First-principles data

| Crystal | Symmetry | Case | Method | Result |
|---|---|---|---|---|
| Al3InP2Sb2 | R3m, no. 160 | - | N12-SX | computed band-gap energy 1.35 eV |
| Rb2P2MnS6 | P21/c | (010) surface, 12.2 Å film | r²SCAN | γ_surf 0.15 J/m2 |